1. amorphous SiO2 surface with OH at an areal density of 4.1 nm⁻², C atom (in C11H24N3Zr; bonded to H, 2 C and Zr; one of 5 alike) of reacted ZrCp(NMe2)3 (turned into C11H24N3Zr (with H from the slab, on O)), coverage = 0.69/nm2: HSE06 ΔSCF on r2SCAN+rVV10 geometries (remark: not checked against measurements; one small patch, and a learned potential made the glass; the surface is metastable, as it has a lower form; other products may be lower) core-level C 1s binding-energy shift (relative to C bonded to H, 2 C and Zr in gaseous ZrCp(NMe2)3) -0.09 eV
2. amorphous Al2O3 with 7.2 OH per nm², C atom (bonded to 2 H and 2 F) of intact adsorbed CH2F2, coverage 0.90 per nm²: PBEsol ΔSCF on r2SCAN+rVV10 geometries (remark: not checked against measurements; one small patch, and a learned potential made the glass; the surface is metastable, as it has a lower form; less sure, as electrons probably drifted into a level that the hole pulls down) C 1s XPS chemical shift vs. C bonded to 2 H and 2 F in CH2F2 vapor -0.68 eV
3. O-precovered Ru(0001) (0.25 ML, hcp sites, 2×2), C atom (in C7H9; bonded to H and 2 C, and to Ru of the surface; C-C 1.46 Å, C-surface Ru 2.15 Å) of the adsorbed product of the step Ru(EtCp)2 → Ru(EtCp)* + EtCp*, coverage = 0.99/nm2: r2SCAN ΔSCF on r2SCAN+rVV10 geometries (remark: not checked against measurements; the product may have lower forms) shift in carbon 1s binding energy from that of carbon bonded to H, 2 C and Ru in gaseous bis(ethylcyclopentadienyl)ruthenium, 1.43, 1.43 and 2.18 Å from its non-hydrogen neighbors, once the adsorbate-free surface's work function is added -0.90 eV, initial-state part of the C 1s shift (relative to C bonded to H, 2 C and Ru in gaseous Ru(EtCp)2, 1.43, 1.43 and 2.18 Å from its heavy neighbours, after adding the adsorbate-free surface's work function) 1.45 eV, final-state (screening) part of the C 1s shift (relative to C bonded to H, 2 C and Ru in gaseous Ru(EtCp)2, 1.43, 1.43 and 2.18 Å from its heavy neighbours, after adding the adsorbate-free surface's work function) -2.35 eV
4. bare RuAl(110), C atom (bonded to 2 H and C, and to Ru of the surface) of intact adsorbed GaEt3, coverage 1.00 per nm²: r2SCAN ΔSCF on r2SCAN+rVV10 geometries (remark: not checked against measurements; partly dissociated, with a bond stretched by over 18%; at best metastable, as a reacted form is lower) core-level C 1s binding-energy shift (relative to C bonded to 2 H, C and Ga in gaseous GaEt3, after adding the adsorbate-free surface's work function) -0.95 eV, initial-state part of the C 1s shift (relative to C bonded to 2 H, C and Ga in gaseous GaEt3, after adding the adsorbate-free surface's work function) 1.69 eV, final-state (screening) part of the C 1s shift (relative to C bonded to 2 H, C and Ga in gaseous GaEt3, after adding the adsorbate-free surface's work function) -2.64 eV
5. pristine Cu(111), C atom (in CCl2; bonded to 2 Cl) of reacted CCl4 (split into CCl2 (on Cu) and 2 × Cl (on Cu)), coverage = 1.14/nm2: RPBE ΔSCF on r2SCAN+rVV10 geometries (remark: not checked against measurements; other products may be lower) E_B(C 1s) + Φ(adsorbate-free surface) − E_B(C 1s of C bonded to 4 Cl in gas-phase CCl4) -7.65 eV
6. pristine Co(0001), C atom (in C4H10Al; bonded to 2 H, C and Al; C-C 1.53 Å, C-Al 1.98 Å) of reacted AlEt3 (split into C4H10Al (on Co) and C2H5 (on Co)), coverage = 1.19/nm2: r2SCAN ΔSCF on r2SCAN+rVV10 geometries (remark: not checked against measurements; other products may be lower; the hole is probably overscreened in this small cell) core-level C 1s binding-energy shift (relative to C bonded to 2 H, C and Al in gaseous AlEt3, after adding the adsorbate-free surface's work function) -0.84 eV, final-state (screening) part of the C 1s shift (relative to C bonded to 2 H, C and Al in gaseous AlEt3, after adding the adsorbate-free surface's work function) -1.94 eV
7. pristine W(110), C atom (bonded to 3 F and C; C-F 1.33 to 1.39 Å, C-C 1.50 Å) of intact adsorbed hexafluoroacetylacetone (enol), coverage = 0.88/nm2: RPBE ΔSCF on r2SCAN+rVV10 geometries (remark: not checked against measurements) core-level C 1s binding-energy shift (relative to C bonded to 3 F and C in gaseous Hhfac, 1.34, 1.34, 1.34 and 1.52 Å from its heavy neighbours, after adding the adsorbate-free surface's work function) -2.57 eV
8. bare TiN(100), C atom (bonded to 3 C and Ru; one of 2 alike) of intact adsorbed tricarbonyl(2,3-dimethylbutadiene)ruthenium, coverage 0.86 per nm²: PBEsol ΔSCF on r2SCAN+rVV10 geometries (remark: not checked against measurements; a charge-transfer final state, so the main line may lie higher) core-level C 1s binding-energy shift (relative to C bonded to 3 C and Ru in gaseous Ru(dmbd)(CO)3, after adding the adsorbate-free surface's work function) -2.76 eV
9. clean (0001) surface of β-Si3N4, C atom (bonded to 3 H and N; one of 8 alike) of intact adsorbed Hf(NMe2)4, coverage = 0.67/nm2: HSE06 ΔSCF on r2SCAN+rVV10 geometries (remark: not checked against measurements; the surface is metastable, as it has a lower form; partly dissociated, with a bond stretched by over 18%) C 1s binding energy minus that of C bonded to 3 H and one N in Hf(NMe2)4 gas 0.35 eV
10. pristine Mo(110), C atom (bonded to H and 2 C, and to Mo of the surface; one of 2 alike) of intact adsorbed RuCp2, coverage = 0.89/nm2: RPBE ΔSCF on r2SCAN+rVV10 geometries (remark: not checked against measurements; partly dissociated, with a bond stretched by over 18%) ΔBE(C 1s) vs. C bonded to H, 2 C and Ru in RuCp2(g) after adding Φ of the adsorbate-free surface -1.72 eV
11. bare Pt(111), C atom (in C9H9O3Ru; bonded to 3 H and C) of the adsorbed product of the step Ru(dmbd)(CO)3 → C9H9O3Ru* + H* (Ru(dmbd)(CO)3 dissociates at a C-H bond of one of the diene's methyls; dmbd = 2,3-dimethylbutadiene), coverage 0.94 per nm²: RPBE ΔSCF on r2SCAN+rVV10 geometries (remark: not checked against measurements; the program warned about the relaxation's electronic state; the product may have lower forms) core-level C 1s binding-energy shift (relative to C bonded to 3 H and C in gaseous Ru(dmbd)(CO)3, after adding the adsorbate-free surface's work function) -1.24 eV
12. pristine Ir(111), C atom (in C10H8Ru; bonded to 2 C and Ru, and to Ir of the surface; one of 2 alike) of reacted RuCp2 (split into C10H8Ru (on Ir) and 2 × H (on Ir)), coverage = 0.98/nm2: RPBE ΔSCF on r2SCAN+rVV10 geometries (remark: not checked against measurements; other products may be lower) ΔBE(C 1s) vs. C bonded to H, 2 C and Ru in RuCp2(g) after adding Φ of the adsorbate-free surface -0.34 eV
13. p(2×2) asymmetric-dimer reconstruction of clean Si(100), C atom (in C9H17HfN2; bonded to H, 2 C and Hf; one of 5 alike) of the adsorbed product of the step HfCp(NMe2)3 → Hf(C5H5)(NMe2)2* + NMe2*, coverage = 0.85/nm2: r2SCAN ΔSCF on r2SCAN+rVV10 geometries (remark: not checked against measurements; the product may have lower forms) C 1s CLS (zero at C attached to H, 2 C and Hf in gas-phase Hf(C5H5)(NMe2)3) 0.23 eV, initial-state part of the C 1s shift (relative to C bonded to H, 2 C and Hf in gaseous HfCp(NMe2)3) 1.79 eV, final-state (screening) part of the C 1s shift (relative to C bonded to H, 2 C and Hf in gaseous HfCp(NMe2)3) -1.56 eV
14. clean NiSi(010) (Pnma setting, b the shortest axis), C atom (in CH3Cl2Si; bonded to 3 H and Si) of reacted SiMeCl3 (split into CH3Cl2Si (on Ni and Si) and Cl (on Si)), coverage = 0.89/nm2: PBEsol ΔSCF on r2SCAN+rVV10 geometries (remark: not checked against measurements; the thin slab distorts; the surface is metastable, as it has a lower form; other products may be lower) core-level C 1s binding-energy shift (relative to C bonded to 3 H and Si in gaseous SiMeCl3, after adding the adsorbate-free surface's work function) -1.89 eV
15. pristine NiAl (110) facet, C atom (bonded to 2 H and 2 C) of intact adsorbed EtCOOH, coverage = 1.08/nm2: RPBE ΔSCF on r2SCAN+rVV10 geometries (remark: not checked against measurements; the hole is probably overscreened in this small cell; a charge-transfer final state, so the main line may lie higher) core-level C 1s binding-energy shift (relative to C bonded to 2 H and 2 C in gaseous EtCOOH, after adding the adsorbate-free surface's work function) -0.37 eV
16. pristine GaN (10-10) facet, C atom (in C5H7O2; bonded to O and 2 C; one of 2 alike) of reacted acetylacetone (enol) (split into C5H7O2 (on Ga) and H (on N)), coverage = 1.01/nm2: PBEsol ΔSCF on r2SCAN+rVV10 geometries (remark: not checked against measurements; other products may be lower; less sure, as electrons probably drifted into a level that the hole pulls down) shift in carbon 1s binding energy from that of carbon bonded to O and 2 C in gaseous acetylacetone at heavy-atom distances of 1.31, 1.38 and 1.49 Å -1.03 eV
17. 4H-SiC in P63mc, interstitial O, 4H polytype, charge -2, atom: C with 4 Si at 1.82 to 1.95 Å and 1 O at 2.31 Å, 2.3 Å from the defect: HSE06 ΔSCF on r2SCAN geometries (remark: such values missed their lab check) C 1s binding energy shift with respect to the corresponding site in the pristine bulk -1.42 eV, C 1s XPS chemical shift vs. the mean of all carbon sites in the defect-free crystal -1.39 eV
18. bare, unpassivated (001) surface of the C54 polymorph of TiSi2, C atom (bonded to 2 C and N) of intact adsorbed aniline, coverage = 0.64/nm2: r2SCAN ΔSCF on r2SCAN+rVV10 geometries (remark: not checked against measurements; the thin slab distorts; the surface is metastable, as it has a lower form; a bond of the surface opens) core-level C 1s binding-energy shift (relative to C bonded to N and 2 C in gaseous aniline, after adding the adsorbate-free surface's work function) -1.58 eV, initial-state part of the C 1s shift (relative to C bonded to N and 2 C in gaseous aniline, after adding the adsorbate-free surface's work function) 1.20 eV, final-state (screening) part of the C 1s shift (relative to C bonded to N and 2 C in gaseous aniline, after adding the adsorbate-free surface's work function) -2.78 eV
19. bare a-InGaZnO4 surface, C atom (bonded to 2 O and C) of intact adsorbed acetic acid, coverage = 0.86/nm2: r2SCAN ΔSCF on r2SCAN+rVV10 geometries (remark: not checked against measurements; one small patch, and a learned potential made the glass; at best metastable, as a reacted form is lower; less sure, as electrons probably drifted into a level that the hole pulls down) C 1s BE shift (reference: C attached to C and 2 O in AcOH vapor) -0.55 eV, final-state contribution to the C 1s core-level shift relative to C bonded to 2 O and C in gas-phase AcOH -1.81 eV
20. clean CoSi2(111) surface with Si–Co–Si trilayer termination, C atom (bonded to H and 2 C, and to Si and Co of the surface; one of 6 alike) of intact adsorbed benzene, coverage = 0.91/nm2: PBEsol ΔSCF on r2SCAN+rVV10 geometries (remark: not checked against measurements) core-level C 1s binding-energy shift (relative to C bonded to H and 2 C in gaseous C6H6, after adding the adsorbate-free surface's work function) -0.26 eV
21. bare cubic TaN(100), distorted, C atom (bonded to H, C and N, and to Ta of the surface; one of 2 alike) of intact adsorbed pyridine, coverage 0.65 per nm²: RPBE ΔSCF on r2SCAN+rVV10 geometries (remark: not checked against measurements; the thin slab distorts; the surface is metastable, as it has a lower form; the slab is probably too thin, so it may be 0.4 eV off) core-level C 1s binding-energy shift (relative to C bonded to H, N and C in gaseous pyridine, after adding the adsorbate-free surface's work function) -2.78 eV
22. nitrided SiO2 film on a 4H-SiC(11-20) substrate, C atom (bonded to 3 Si at 1.78 to 1.79 Å; 0.0 Å from the defect's centre; 0.7 Å into the 4H-SiC from the interface) at a C dangling bond (backed by three Si) (charge -1; 0.7 Å into the 4H-SiC from the interface) in a stack: HSE06 ΔSCF (remark: atoms' shifts narrowly missed their lab check; one small model of the interface) C 1s core-level shift (CLS) referenced to the average binding energy inside the 4H-SiC with the defect absent -2.07 eV
23. bare MgO(100), C atom (bonded to 3 H and C) of intact adsorbed EtOH, coverage 0.71 per nm²: HSE06 ΔSCF on r2SCAN+rVV10 geometries (remark: not checked against measurements) core-level C 1s binding-energy shift (relative to C bonded to 3 H and C in gaseous EtOH) -0.78 eV
24. cubic diamond (C), N_C-O_C complex, charge -1, atom: C with 1 O at 1.37 Å and 3 C at 1.51 to 1.58 Å, 1.4 Å from the defect: r2SCAN ΔSCF (remark: such values missed their lab check) C 1s core-level binding energy shift from the defect-free crystal 0.51 eV, initial-state term of ΔE_B(C 1s) (defective minus perfect crystal) 0.45 eV, final-state contribution to the C 1s core-level shift relative to the perfect crystal 0.06 eV